DFT results

Calculations on an In atom (bonded to 4 O; 3.07 Å from the defect) at interstitial H (charge +1; as a hydroxyl; nearest metals Ga at 2.5 Å, Ga at 2.6 Å, Zn at 2.6 Å, In at 2.7 Å and Ga at 2.9 Å) in amorphous InGaZnO4 with a low mass density of 5.24 g cm⁻³ with HSE06 on r2SCAN geometries (remark: such values missed their lab check, which had only other elements; a learned potential made the glass) yield a C_Q (e²qQ/h) of ¹¹⁵In of 302 MHz.